PBE predicts that a (101) film of BaMn2P2 (about 11 Å thick) has a work function of 3.9 eV. PBEsol predicts that fluorite-type platinum dialuminide (110) (space group Fm-3m) (16.8 Å film) has a work function of 4.6 eV. PBE gives the (010) surface of WMoC (space group P21212) (5.2 Å film) a work function of 3.8 eV. PBE predicts that a thin (111)-oriented layer of Zr3Al (about 8 Å thick, with Mg for the outermost Al) has a work function of 4.1 eV. r2SCAN predicts that CeNi2Ge2 (100) (space group I4/mmm) (4.1 Å film) has a work function of 4.1 eV. LDA gives a thin (100)-oriented layer of Co4Pd3 (about 10 Å thick ({211} on the underlying cubic axes)) a work function of 4.8 eV. PBE+D3(BJ) gives a sheet of NbWTe4 (space group Cm) (1 layer) a work function of 4.9 eV. vdW-DF-cx gives the (111) surface of Al2Ti (space group Fm-3m) (17.8 Å film) a work function of 4.2 eV. optB88-vdW predicts that MnP-type chromium phosphide (100) (5.3 Å film) (remark: doubtful) has a work function of 5.1 eV. RPBE predicts that the (101) facet of dizirconium silicide (Zr2Si) (space group I4/mcm) (10.3 Å film) has a work function of 3.2 eV. revPBE gives a thin (001)-oriented layer of silver (Ag) (about 12 Å thick, with Cu for the outermost Ag) a work function of 4.2 eV. RPBE gives Li3InGa (11-20) (space group R3m) (9.2 Å film) a work function of 3.4 eV. vdW-DF2 predicts that an isolated sheet of NbMoSe4 (space group Pmmn) (1 layer) has a work function of 5.8 eV. PBE predicts that rutile iridium oxide (001) (7.9 Å film) has a work function of 4.9 eV. rev-vdW-DF2 predicts that a sheet of GeBiSbTe4 (space group R3m) (2 layers) (remark: doubtful) has a work function of 5.4 eV. PBEsol gives substitutional phosphorus on the oxygen site (P_O) in a sheet of tungsten dioxide (WO2) (4.17% P) (remark: doubtful) a work function of 6.5 eV.